Computed values

tellurium diffusion in bulk face-centered cubic silver
functional: DFT (PBEsol)
remark: the same calculation in r2SCAN missed its lab check
Te–V pair migration energy (Ag sites): 0.77 eV